Relaxed structures from a DFT study of these cases:
- Fe on Ga's site with added H near the interface of amorphous HfO2 on amorphous InGaZnO4
- Fe on Ga's site near the interface of amorphous HfO2 on amorphous InGaZnO4

They can include metastable forms and reference structures, such as a clean host or a free molecule. Learned potentials proposed many of the starting structures, and made any amorphous part.

A periodic cell (FeGa19Hf40In20O160Zn20, net moment 5 μB), relaxed in r2SCAN:
260
Lattice="11 0 0 0 11 0 0 0 26.3517" pbc="T T T"
O 7.901 1.065 0.054
O 6.072 8.394 0.096
In 1.735 9.316 0.241
O 4.386 5.705 0.425
O 5.208 0.079 0.473
Ga 0.863 4.337 0.71
O 3.455 8.27 0.667
In 9.57 2.129 0.917
O 10.373 5.587 0.868
Zn 5.26 2.021 0.994
O 0.222 7.955 1.127
O 7.64 9.792 1.529
Zn 6.989 7.472 1.569
O 7.188 5.404 1.693
In 4.877 9.563 1.834
In 1.902 1.044 1.913
In 9.709 9.548 1.87
O 0.762 10.292 1.859
O 0.747 2.833 1.973
O 1.85 5.364 1.98
Zn 7.278 0.584 2.119
O 3.671 2.17 2.19
Ga 9.006 5.506 2.233
In 3.657 6.602 2.191
O 8.786 7.452 2.302
O 6.62 2.398 2.378
Ga 0.679 6.779 2.488
O 9.236 3.656 2.647
O 9.27 0.852 2.675
O 5.384 7.737 2.772
O 3.233 10.46 2.816
Zn 2.981 3.788 2.906
Zn 6.221 4.192 2.949
O 2.018 7.829 3.143
O 4.53 4.91 3.476
O 5.868 10.836 3.469
O 10.475 5.932 3.633
Ga 1.668 9.627 3.589
Zn 4.272 0.956 3.7
In 0.122 3.846 3.788
Zn 8.177 2.439 3.873
O 10.338 9.287 3.93
O 1.247 0.622 4.099
O 7.697 5.971 4.534
In 9.133 7.606 4.524
In 10.207 0.368 4.612
O 2.014 4.028 4.583
In 5.831 7.159 4.737
O 6.789 3.284 5.014
O 3.736 6.87 5.001
O 7.296 8.641 5.02
Ga 6.811 10.37 4.959
O 10.219 2.643 5.199
O 8.169 0.672 5.267
O 3.783 1.754 5.375
O 2.156 9.477 5.441
In 3.665 4.842 5.562
Ga 7.297 4.802 5.913
In 2.083 0.626 6.093
Zn 5.45 2.163 6.093
Ga 3.068 8.064 6.186
O 5.674 5.601 6.334
O 6.003 0.06 6.495
O 9.928 7.537 6.472
O 0.003 10.724 6.484
O 4.79 8.52 6.839
Zn 0.421 8.794 6.782
Ga 10.669 3.074 6.946
Ga 7.756 0.997 7.129
O 1.809 7.418 7.337
O 0.097 4.788 7.442
O 8.375 4.907 7.407
O 1.04 1.934 7.593
O 3.307 4.482 7.579
Ga 9.789 6.128 7.594
O 6.51 2.331 7.692
Zn 5.599 6.973 7.735
Ga 4.886 10.143 7.714
O 9.236 2.165 7.754
O 3.175 10.832 7.773
Zn 1.772 5.623 8.089
O 8.483 10.593 8.088
In 10.439 0.398 8.402
O 7.249 7.273 8.69
O 0.634 9.59 8.857
In 7.892 3.485 8.972
Zn 2.072 2.233 9.158
Ga 4.266 4.496 9.236
O 4.626 6.345 9.284
O 10.28 6.773 9.324
In 7.589 9.193 9.275
Ga 2.433 10.006 9.315
O 5.776 10.55 9.293
Zn 5.592 1.525 9.423
O 3.978 2.662 9.559
O 3.658 8.775 9.7
O 6.15 4.371 10.076
O 2.406 5.466 10.069
Ga 10.931 8.418 10.107
O 7.364 1.864 10.189
O 2.303 0.481 10.368
O 10.262 0.944 10.373
O 9.272 3.977 10.467
Ga 3.201 7.188 10.461
In 6.379 6.527 10.551
Ga 9.704 5.73 10.743
O 9.298 9.127 10.656
O 1.404 2.806 10.922
O 1.421 7.957 11.101
O 6.598 8.674 11.104
In 8.54 0.655 11.363
Zn 0.765 0.637 11.581
In 3.393 1.927 11.633
Ga 1.702 4.49 11.578
O 8.224 6.378 11.609
Fe 5.633 10.316 11.563
O 5.333 1.231 11.698
Zn 6.513 3.012 11.747
O 0.045 5.309 11.923
O 4.56 6.816 11.919
O 3.449 4.011 12.15
In 9.871 3.282 12.416
In 8.48 8.419 12.512
O 0.278 9.962 12.517
O 8.005 2.17 12.848
O 4.426 9.695 12.784
O 7.457 10.539 12.755
Ga 4.481 5.262 12.889
Ga 1.026 8.326 12.956
O 10.763 1.562 13.13
O 6.156 4.458 13.141
O 2.579 1.029 13.335
O 10.347 7.528 13.382
Zn 5.412 8.153 13.383
O 1.988 6.71 13.472
O 1.109 3.923 13.607
Zn 7.727 5.739 13.666
O 7.148 7.572 13.808
O 9.367 4.612 13.972
Zn 10.4 10.711 13.96
Hf 0.194 5.746 14.135
Zn 3.265 10.35 14.169
Hf 7.275 0.999 14.512
Hf 1.363 2.15 14.474
O 4.256 5.544 14.725
O 1.855 8.9 14.702
O 5.551 2.255 15.022
O 8.886 10.9 15.116
O 4.668 8.255 15.235
Hf 2.964 7.142 15.268
Hf 5.649 4.235 15.383
O 0.6 0.312 15.494
O 8.283 2.343 15.691
O 7.317 5.204 15.673
O 6.042 10.845 15.717
O 1.62 5.666 15.826
O 2.796 2.616 15.866
O 10.937 2.753 15.892
O 10.161 5.999 15.921
O 3.297 10.75 16.079
Hf 9.161 4.237 16.174
Hf 9.853 1.12 16.481
Hf 4.491 1.268 16.53
Hf 5.809 9.029 16.728
Hf 1.279 9.749 16.716
O 7.491 8.05 16.896
O 2.374 7.878 17.122
O 10.781 8.252 17.113
O 5.35 4.24 17.316
Hf 0.571 6.405 17.44
Hf 1.753 3.347 17.522
O 10.882 4.32 17.632
O 10.428 10.602 17.74
O 5.058 7.388 17.843
O 8.294 4.598 17.945
O 5.833 1.461 18.029
Hf 6.735 6.093 18.108
Hf 9.014 8.737 18.121
O 9.312 1.97 18.244
O 3.453 2.265 18.273
O 2.199 10.27 18.36
O 5.086 9.905 18.491
O 7.944 10.402 18.51
O 2.104 5.141 18.556
O 1.007 2.003 18.721
Hf 3.53 8.494 18.997
Hf 5.213 3.206 19.149
O 8.1 7.168 19.176
Hf 9.818 3.754 19.279
O 10.571 6.122 19.304
Hf 9.674 0.409 19.6
Hf 6.304 0.238 19.728
Hf 2.548 0.837 19.699
O 5.829 5.284 19.663
O 1.651 7.767 19.679
O 9.971 8.97 19.937
O 6.839 2.493 20.158
O 4.555 1.263 20.372
Hf 1.37 5.765 20.375
O 8.624 4.756 20.517
O 0.507 0.159 20.603
O 4.263 7.583 20.627
O 3.002 9.917 20.602
O 9.689 2.183 20.72
O 0.401 4.038 20.726
O 4.159 3.822 20.782
O 8.113 0.147 20.883
Hf 9.242 6.658 20.9
Hf 0.776 9.117 21.031
O 2.261 1.991 21.397
O 5.983 9.915 21.426
Hf 4.67 5.715 21.573
Hf 7.531 3.532 21.731
O 0.144 7.019 21.737
O 7.911 7.82 21.843
Hf 0.363 2.234 21.863
O 2.544 5.93 21.978
Hf 4.182 9.221 22.245
Hf 4.124 2.328 22.319
O 6.51 5.204 22.26
Hf 7.906 9.77 22.375
O 2.075 8.683 22.588
O 10.078 9.539 22.557
O 4.033 0.217 22.838
O 8.946 5.622 22.845
O 6.162 2.42 22.876
O 5.084 7.382 23.072
O 8.736 2.87 23.225
O 4.148 4.285 23.202
O 0.601 0.808 23.443
Hf 1.529 6.96 23.448
O 0.41 3.389 23.514
Hf 7.247 6.723 23.554
O 8.52 0.11 23.999
O 7.252 8.767 24.098
O 3.264 2.115 24.294
Hf 9.69 4.412 24.33
Hf 10.401 10.404 24.368
O 3.967 9.261 24.501
O 6.125 0.311 24.571
Hf 7.333 1.986 24.566
O 0.092 6.014 24.588
O 2.951 6.34 24.695
Hf 4.13 0.236 24.869
O 5.892 5.838 24.873
O 0.619 8.62 24.885
Hf 1.199 2.053 24.994
Hf 3.993 4.34 25.169
O 8.487 6.375 25.244
Hf 4.584 7.416 25.309
O 8.209 3.633 25.552
O 5.56 3.068 25.732
Hf 7.277 10.026 25.788
O 10.808 0.782 25.918
O 10.725 3.322 25.918
Hf 10.159 7.265 25.867
O 9.305 9.247 25.904
O 2.244 3.691 25.994
O 2.393 0.382 26.113
Zn 6.821 4.811 26.249

A periodic cell (FeGa19Hf40In20O160Zn20, charge +3), relaxed in r2SCAN:
260
Lattice="11 0 0 0 11 0 0 0 26.3517" pbc="T T T"
O 7.83 1.023 0.112
O 6.02 8.403 0.149
In 1.695 9.327 0.233
O 4.359 5.708 0.429
O 5.156 0.106 0.477
Ga 0.862 4.343 0.732
O 3.406 8.269 0.668
In 9.506 2.179 0.885
O 10.367 5.604 0.875
Zn 5.183 2.047 1.006
O 0.183 7.963 1.146
Zn 6.93 7.5 1.636
O 7.587 9.785 1.584
O 7.145 5.429 1.704
In 4.812 9.565 1.818
In 1.866 1.06 1.9
In 9.681 9.547 1.871
O 0.735 10.296 1.876
O 0.726 2.846 1.994
O 1.816 5.357 2.042
Zn 7.223 0.61 2.063
O 3.633 2.183 2.233
Ga 8.982 5.512 2.198
In 3.615 6.592 2.19
O 8.729 7.446 2.327
O 6.599 2.426 2.36
Ga 0.639 6.792 2.514
O 9.206 3.678 2.621
O 9.204 0.882 2.667
O 5.298 7.747 2.831
O 3.207 10.476 2.842
Zn 6.18 4.213 2.938
Zn 2.95 3.8 2.972
O 1.994 7.83 3.163
O 5.846 10.89 3.405
O 4.512 4.897 3.529
Ga 1.647 9.631 3.575
Zn 4.219 0.969 3.729
O 10.42 5.942 3.65
Zn 8.176 2.456 3.849
In 0.081 3.859 3.779
O 10.241 9.269 3.944
O 1.207 0.607 4.109
In 9.036 7.579 4.546
In 10.174 0.345 4.59
O 7.565 5.952 4.604
O 1.957 3.946 4.663
In 5.686 7.082 4.79
Ga 6.788 10.322 4.858
O 7.185 8.585 5.025
O 6.796 3.211 5.059
O 3.586 6.702 5.083
O 8.15 0.593 5.245
O 10.127 2.648 5.164
O 3.737 1.747 5.445
O 2.076 9.44 5.441
In 3.582 4.692 5.702
Ga 7.216 4.755 5.957
In 2.01 0.585 6.094
Zn 5.478 2.085 6.051
Ga 2.925 7.984 6.156
O 5.928 0.016 6.367
O 5.546 5.45 6.438
O 9.851 7.507 6.511
O 10.932 10.737 6.519
O 4.686 8.377 6.796
Zn 0.301 8.811 6.793
Ga 10.629 3.071 6.886
Ga 7.801 0.93 7.061
O 8.322 4.87 7.438
O 1 1.928 7.531
O 0.081 4.763 7.459
O 1.756 7.497 7.473
Ga 4.811 10.068 7.485
Ga 9.753 6.073 7.608
O 6.534 2.179 7.704
O 9.229 2.151 7.759
O 3.163 4.372 7.835
Zn 5.429 6.853 7.808
O 3.093 10.689 7.785
O 8.477 10.609 8.142
Zn 1.701 5.711 8.215
In 10.437 0.45 8.478
Zn 2.214 2.788 8.703
O 7.078 7.254 8.758
In 7.86 3.377 8.946
O 0.515 9.553 8.874
O 5.697 10.305 9.084
In 7.574 9.154 9.23
Zn 5.627 1.29 9.301
Ga 2.306 9.935 9.298
O 4.078 2.456 9.442
O 4.479 6.288 9.409
O 10.201 6.678 9.382
Ga 4.352 4.371 9.523
O 6.219 4.396 10.004
O 3.721 8.856 9.988
Ga 10.831 8.335 10.108
O 2.08 5.703 10.165
O 7.147 1.842 10.363
O 10.066 0.972 10.468
O 2.149 0.156 10.601
O 1.517 2.831 10.557
O 8.959 3.925 10.644
In 6.368 6.485 10.599
Ga 3.144 7.14 10.659
O 9.19 9.056 10.662
Ga 9.616 5.642 10.825
Fe 4.887 9.808 10.981
O 1.408 8.147 11.107
O 6.354 8.922 11.099
O 5.029 0.443 11.205
In 3.256 1.782 11.33
In 8.314 0.514 11.431
O 3.724 4.07 11.533
Ga 1.718 4.412 11.464
Zn 0.535 0.369 11.563
O 8.195 6.46 11.636
Zn 6.891 3.282 11.746
O 10.98 5.045 11.912
O 4.615 6.797 11.945
In 9.914 3.12 12.434
O 4.283 9.408 12.582
O 10.927 9.821 12.67
Ga 4.476 5.166 12.801
In 8.826 8.542 12.765
O 8.094 2.109 12.917
Ga 1.049 8.331 13
O 0.148 1.6 13.12
O 6.195 4.488 13.081
O 7.981 10.484 13.154
O 3.054 1.075 13.287
O 10.478 7.325 13.342
O 1.633 3.954 13.376
O 2.045 6.713 13.421
Zn 5.585 8.207 13.384
Zn 7.79 5.776 13.624
O 7.302 7.64 13.793
O 9.466 4.554 13.95
Hf 0.322 5.593 14.089
Zn 3.394 10.303 14.152
Zn 10.648 10.901 14.167
Hf 1.794 2.214 14.377
O 4.212 5.463 14.6
O 1.914 8.935 14.649
Hf 7.691 0.972 14.748
O 5.932 2.281 15.118
O 4.712 8.202 15.146
Hf 2.999 7.116 15.224
Hf 5.615 4.229 15.394
O 9.307 0.039 15.492
O 7.293 5.228 15.542
O 1.003 0.379 15.568
O 8.766 2.45 15.767
O 3.244 2.743 15.762
O 0.51 2.902 15.767
O 1.707 5.567 15.815
O 10.264 6.045 15.822
O 6.392 10.868 15.831
O 3.807 10.637 16.018
Hf 9.095 4.416 16.153
Hf 4.736 1.302 16.519
Hf 10.37 1.394 16.729
Hf 5.709 9.124 16.701
Hf 1.199 9.688 16.766
O 7.397 8.12 16.947
O 2.295 7.847 17.046
O 10.716 8.247 17.131
Hf 1.897 3.445 17.348
O 5.405 4.353 17.333
Hf 0.567 6.397 17.402
O 10.823 4.272 17.57
O 4.946 7.441 17.813
O 10.528 10.634 17.837
O 8.234 4.74 17.926
O 5.92 1.524 18.089
Hf 8.964 8.797 18.131
Hf 6.658 6.199 18.151
O 1.054 1.893 18.266
O 3.497 2.344 18.25
O 2.308 10.261 18.256
O 9.343 2 18.359
O 2.073 5.189 18.509
O 5.118 9.933 18.542
O 7.963 10.455 18.627
Hf 3.515 8.518 19
Hf 5.225 3.274 19.17
O 8.056 7.247 19.2
Hf 9.777 3.844 19.287
O 10.552 6.111 19.263
Hf 2.546 0.864 19.609
Hf 9.595 0.446 19.67
O 5.762 5.387 19.7
O 1.63 7.804 19.656
Hf 6.284 0.254 19.785
O 9.946 8.92 19.97
O 6.822 2.577 20.213
Hf 1.349 5.786 20.345
O 4.535 1.287 20.356
O 0.488 0.219 20.542
O 8.582 4.839 20.515
O 0.428 4.013 20.626
O 2.947 9.972 20.581
O 4.229 7.644 20.655
O 9.639 2.261 20.801
O 4.137 3.853 20.778
Hf 9.225 6.744 20.877
O 8.061 0.211 20.988
Hf 0.76 9.159 21.017
O 2.24 2.014 21.305
O 5.952 9.924 21.468
Hf 4.64 5.746 21.582
O 0.129 7.022 21.719
Hf 7.561 3.574 21.777
Hf 0.358 2.256 21.861
O 7.891 7.836 21.89
O 2.513 5.945 21.961
Hf 4.136 9.239 22.241
Hf 4.096 2.346 22.291
O 6.471 5.214 22.286
Hf 7.859 9.791 22.426
O 2.036 8.701 22.581
O 10.04 9.587 22.561
O 3.989 0.242 22.829
O 6.132 2.446 22.901
O 8.908 5.589 22.855
O 5.048 7.391 23.092
O 4.109 4.301 23.19
O 8.681 2.883 23.326
O 0.58 0.825 23.441
Hf 1.498 6.966 23.428
O 0.38 3.417 23.504
Hf 7.227 6.712 23.557
O 8.47 0.098 24.064
O 7.207 8.748 24.144
O 3.228 2.142 24.28
Hf 9.658 4.425 24.377
Hf 10.377 10.43 24.376
O 3.925 9.279 24.505
O 6.081 0.303 24.578
Hf 7.252 2.006 24.598
O 0.062 6.038 24.581
O 2.922 6.348 24.697
Hf 4.081 0.256 24.858
O 5.856 5.836 24.889
O 0.574 8.645 24.891
Hf 1.168 2.082 24.989
Hf 3.963 4.343 25.151
O 8.47 6.332 25.259
Hf 4.546 7.431 25.295
O 5.534 3.067 25.733
O 8.21 3.587 25.68
Hf 7.239 10.014 25.792
O 10.758 0.821 25.921
O 10.732 3.354 25.925
Hf 10.134 7.276 25.869
O 9.265 9.249 25.948
O 2.24 3.694 26.019
O 2.35 0.399 26.117
Zn 6.804 4.826 26.257

A periodic cell (FeGa19Hf40In20O160Zn20, charge +3), relaxed in r2SCAN:
260
Lattice="11 0 0 0 11 0 0 0 26.3517" pbc="T T T"
O 7.853 1.013 0.094
O 6.057 8.393 0.114
In 1.72 9.309 0.224
O 4.399 5.705 0.43
O 5.178 0.094 0.464
Ga 0.891 4.341 0.712
O 3.438 8.259 0.659
In 9.529 2.177 0.874
O 10.392 5.602 0.891
Zn 5.213 2.039 0.983
O 0.203 7.967 1.119
Zn 6.985 7.521 1.604
O 7.604 9.773 1.561
O 7.185 5.434 1.685
In 4.825 9.565 1.808
In 9.707 9.569 1.846
In 1.883 1.049 1.893
O 0.755 10.296 1.851
Zn 7.244 0.604 2.037
O 0.761 2.852 1.988
O 1.858 5.369 1.99
O 3.659 2.161 2.2
Ga 9.007 5.51 2.225
In 3.642 6.604 2.203
O 8.776 7.459 2.305
O 6.624 2.424 2.351
Ga 0.656 6.773 2.47
O 9.231 0.849 2.628
O 9.223 3.662 2.636
O 5.356 7.754 2.788
O 3.211 10.451 2.844
Zn 2.95 3.781 2.908
Zn 6.191 4.223 2.888
O 1.991 7.83 3.132
O 5.866 10.889 3.379
O 4.517 4.884 3.481
O 10.452 5.939 3.638
Ga 1.621 9.619 3.57
Zn 4.229 0.946 3.706
Zn 8.152 2.464 3.848
In 0.103 3.85 3.785
O 10.306 9.293 3.921
O 1.212 0.622 4.09
O 7.646 5.989 4.546
In 9.106 7.606 4.522
In 10.178 0.375 4.574
O 1.991 3.988 4.604
In 5.771 7.171 4.757
Ga 6.826 10.376 4.84
O 3.658 6.808 4.976
O 7.267 8.648 5.003
O 6.781 3.267 5.051
O 8.154 0.682 5.216
O 10.175 2.646 5.187
O 3.734 1.719 5.399
O 2.039 9.435 5.444
In 3.636 4.795 5.577
Ga 7.254 4.817 5.91
Zn 5.428 2.17 6.031
In 1.999 0.632 6.074
Ga 2.971 8.009 6.131
O 5.966 0.079 6.346
O 5.619 5.591 6.352
O 9.896 7.527 6.488
O 10.932 10.751 6.492
O 4.724 8.469 6.741
Zn 0.366 8.811 6.747
Ga 10.615 3.073 6.925
Ga 7.729 1.001 7.05
O 0.063 4.774 7.448
O 8.309 4.919 7.43
O 1.811 7.463 7.442
Ga 4.842 10.145 7.465
O 0.973 1.931 7.595
O 3.255 4.478 7.623
Ga 9.756 6.103 7.593
O 6.438 2.246 7.706
Zn 5.506 6.956 7.74
O 3.114 10.742 7.719
O 9.162 2.193 7.758
Zn 1.727 5.633 8.099
O 8.414 10.631 8.076
In 10.37 0.414 8.42
O 7.118 7.3 8.751
In 7.773 3.452 8.93
O 0.554 9.557 8.851
Zn 1.987 2.32 9.134
O 5.656 10.4 9.101
In 7.545 9.215 9.238
Ga 2.324 10.026 9.24
Zn 5.482 1.422 9.338
Ga 4.169 4.53 9.287
O 4.466 6.482 9.3
O 10.219 6.682 9.351
O 3.918 2.629 9.586
O 6.044 4.466 9.961
O 2.385 5.394 10.131
Ga 10.853 8.342 10.069
O 3.646 8.96 10.056
O 2.121 0.461 10.316
O 7.073 1.938 10.328
O 10.06 0.969 10.384
In 6.31 6.521 10.562
Ga 3.133 7.115 10.586
O 9.213 9.056 10.607
O 8.873 3.987 10.672
Ga 9.573 5.698 10.8
O 1.338 2.786 10.918
O 1.408 7.944 11.044
Fe 4.868 9.861 10.994
O 6.322 8.942 11.077
O 4.979 0.514 11.245
In 8.31 0.649 11.368
Zn 0.586 0.556 11.532
In 3.303 1.869 11.555
O 8.149 6.525 11.609
Zn 6.854 3.383 11.723
Ga 1.687 4.429 11.654
O 10.96 5.197 11.893
O 4.567 6.771 11.911
O 3.503 3.93 12.122
In 9.897 3.217 12.478
O 0.161 9.881 12.52
In 8.702 8.499 12.639
O 4.271 9.456 12.608
O 7.982 2.159 12.892
Ga 4.475 5.219 12.898
Ga 1.06 8.306 12.951
O 7.966 10.492 13.007
O 6.215 4.565 13.116
O 10.851 1.528 13.161
O 2.738 0.99 13.326
O 2.025 6.662 13.406
O 10.416 7.451 13.376
Zn 5.54 8.257 13.411
O 1.179 3.893 13.561
Zn 7.77 5.82 13.739
O 7.242 7.663 13.815
O 9.386 4.603 13.988
Zn 10.379 10.734 14.006
Hf 0.227 5.693 14.145
Zn 3.306 10.279 14.152
Hf 1.487 2.108 14.47
Hf 7.455 0.96 14.63
O 1.887 8.869 14.649
O 4.274 5.515 14.718
O 5.692 2.256 15.045
Hf 2.998 7.12 15.239
O 4.685 8.278 15.183
Hf 5.68 4.226 15.407
O 9.024 10.891 15.366
O 0.721 0.31 15.498
O 8.468 2.358 15.723
O 7.344 5.218 15.674
O 6.119 10.828 15.704
O 2.926 2.631 15.821
O 1.646 5.652 15.803
O 0.148 2.786 15.902
O 10.198 6.015 15.909
O 3.396 10.715 16.044
Hf 9.181 4.272 16.206
Hf 4.553 1.262 16.507
Hf 10.042 1.173 16.585
Hf 5.821 9.031 16.726
Hf 1.31 9.723 16.723
O 7.509 8.075 16.903
O 2.401 7.863 17.081
O 10.811 8.256 17.116
O 5.387 4.252 17.326
Hf 0.603 6.405 17.442
Hf 1.785 3.349 17.467
O 10.885 4.322 17.632
O 5.059 7.379 17.811
O 10.504 10.601 17.812
O 5.861 1.448 18.026
O 8.299 4.621 17.963
Hf 6.745 6.105 18.135
Hf 9.041 8.757 18.123
O 3.481 2.264 18.245
O 9.348 1.99 18.297
O 2.267 10.25 18.333
O 2.116 5.141 18.531
O 5.129 9.886 18.498
O 1.039 1.957 18.616
O 7.988 10.416 18.56
Hf 3.556 8.481 18.988
Hf 5.222 3.199 19.145
O 8.113 7.184 19.174
Hf 9.836 3.794 19.309
O 10.591 6.101 19.305
Hf 9.664 0.429 19.639
O 1.67 7.755 19.648
Hf 6.317 0.228 19.74
Hf 2.561 0.833 19.666
O 5.837 5.289 19.681
O 9.984 8.891 19.967
O 6.845 2.484 20.154
O 4.561 1.255 20.356
Hf 1.397 5.752 20.365
O 8.638 4.787 20.549
O 0.508 0.157 20.596
O 4.278 7.581 20.629
O 2.997 9.905 20.593
O 0.446 4.013 20.704
O 9.679 2.212 20.768
O 4.162 3.816 20.771
O 8.11 0.162 20.926
Hf 9.267 6.71 20.893
Hf 0.807 9.107 21.013
O 2.271 1.977 21.369
O 5.98 9.91 21.432
Hf 4.684 5.703 21.566
Hf 7.547 3.513 21.721
O 0.177 7.014 21.732
O 7.891 7.819 21.847
Hf 0.383 2.224 21.866
O 2.562 5.925 21.976
Hf 4.18 9.208 22.233
Hf 4.123 2.316 22.298
O 6.521 5.179 22.28
Hf 7.9 9.771 22.391
O 2.079 8.676 22.59
O 10.05 9.548 22.569
O 4.026 0.208 22.823
O 6.161 2.401 22.874
O 8.974 5.657 22.864
O 5.092 7.362 23.079
O 4.158 4.272 23.188
O 8.697 2.899 23.272
O 0.605 0.802 23.449
Hf 1.532 6.949 23.437
O 0.401 3.388 23.51
Hf 7.255 6.709 23.538
O 8.497 0.107 24.034
O 7.251 8.743 24.115
O 3.261 2.111 24.28
Hf 9.695 4.408 24.347
Hf 10.396 10.412 24.366
O 3.961 9.251 24.497
O 6.105 0.293 24.568
Hf 7.289 1.988 24.574
O 0.096 6.016 24.597
O 2.957 6.321 24.7
Hf 4.106 0.229 24.852
O 5.881 5.817 24.876
O 0.597 8.626 24.88
Hf 1.196 2.061 24.995
Hf 4.004 4.329 25.15
O 8.477 6.313 25.269
Hf 4.575 7.412 25.295
O 8.253 3.564 25.648
O 5.579 3.058 25.716
Hf 7.263 10.005 25.768
O 10.775 0.815 25.919
O 10.759 3.354 25.919
Hf 10.149 7.262 25.863
O 9.286 9.245 25.928
O 2.276 3.674 26.01
O 2.371 0.376 26.104
Zn 6.881 4.84 26.228
